Calculated properties

crystal	system	functional	remark	activation energy from the adsorbed reactant [eV]
the reaction CH3CO* → CH3* + CO* on Mo(111)	-	rev-vdW-DF2	this method missed its lab check	0.68
the reaction Ru(cyclo[C(CH(CH2)(CH3))CHCHC(CH3)CHCH])(chd)* → Ru(chd)* + cyclo[C(CH(CH2)(CH3))CHCHC(CH3)CHCH]* on Ru(10-15)	chd: 1,3-cyclohexadiene	r2SCAN+rVV10//rev-vdW-DF2	the same calculation in rev-vdW-DF2 missed its lab check; the barrier may be too low, as DFT didn't follow the whole path	0.11